NbLaSi3 (P6_3/mmc, hexagonal)
functional: r²SCAN
⟨V_Bader⟩(La): 20.7 Å^3
⟨V_Bader⟩(Nb): 15.9 Å^3
⟨V_Bader⟩(Si): 20.4 Å^3

C12H8Ca2O6 (P2_1/c, monoclinic)
functional: r2SCAN+rVV10
hydrogen 1s occupation number per atom: 0.6
centroid of the occupied H 1s PDOS (E_VBM = 0): -5.56 eV
carbon 2p occupation number per atom: 2.7
centroid of the occupied C 2p PDOS (E_VBM = 0): -4.87 eV
oxygen 2p occupation number per atom: 4.9
centroid of the occupied O 2p PDOS (E_VBM = 0): -2.73 eV

In4AgZr5 (P4/mmm, tetragonal)
functional: r²SCAN
mean atomic volume: 21.5 Å³ per atom

Y8NiTe4Se3 (R-3m)
functional: r2SCAN+rVV10
tellurium 5p occupation number per atom: 4.6
occupied Te 5p band center relative to the Fermi level: -4.05 eV
selenium 4p occupation number per atom: 4.6
occupied Se 4p band center relative to the Fermi level: -5.01 eV

SnSr2Se5 (P2_12_12, orthorhombic)
functional: r2SCAN + spin-orbit coupling
valence-band spin splitting: 10 meV
spin-splitting parameter α of the valence band: 0.15 eV Å
spin splitting Δ_CB: 0.00 meV
conduction-band spin-splitting coefficient α: 0.10 eV Å

VC10O6N3H8 (C2)
functional: r2SCAN+rVV10
conduction-band effective mass at 7° from the c axis: 3.0 m_0
electron effective mass at 7° from the normal to the bc plane: 12 m_0
electron effective mass along [010]: 20 m_0

Co6Ge5 (C2/m, monoclinic)
functional: r²SCAN
DOS at E_F: 0.43 per eV per atom

IrNb2S6 (C2/m, monoclinic)
functional: r2SCAN+rVV10
⟨V_Bader⟩(Ir): 15.2 Å^3
⟨V_Bader⟩(Nb): 11.8 Å^3
⟨V_Bader⟩(S): 22.9 Å^3

BaGeP2 (C2/c, monoclinic)
functional: r2SCAN+rVV10
elastic shear modulus: 28.9 GPa
Young's modulus: 73.9 GPa
Poisson's ratio (μ): 0.28
ρ: 4.39 g/cm^3
incompressibility K: 54.8 GPa
universal elastic anisotropy index: 0.27

NiCa3Si3 (C2/m, monoclinic)
functional: r²SCAN
Im ε_inter at ħω = 0.5 eV: 21
Im ε_inter at ħω = 0.75 eV: 15
Im ε_inter at ħω = 1 eV: 13
Im ε_inter at ħω = 1.25 eV: 15
Im ε_inter at ħω = 1.5 eV: 9.9
Im ε_inter at ħω = 2 eV: 14

InMnF4 (P-1, triclinic)
functional: r2SCAN+U
hole effective mass m_h* at 6° from [100]: 3.8 m_0
hole effective mass at 5° from the b axis: 23 m_0
hole effective mass at 5° from the normal to the ab plane: 43 m_0

InCuIrMg (F-43m, cubic)
functional: r²SCAN
unscreened Drude plasma frequency ħω_p: 6.87 eV
lowest plasmon frequency: 13.73 eV
−ε_1/ε_2 at 633 nm: 0.71
fraction of incident sunlight absorbed by an opaque specimen: 32 %
luminous transmittance T_lum for a 10 nm thin film: 41 %
average interband ε₂ between 800 and 2500 nm: 29